Calculated properties

Calculations on Al2ZrO5 (aluminum zirconium oxide) (space group Cmcm) (+1% biaxial strain in the (001) plane) with DFT-PBEsol yield a mean atomic volume of 11.2 Å^3/atom. With r²SCAN+rVV10, we obtain for Janus SnSSe (space group P3m1) a mean atomic volume of 24.7 Å^3/atom.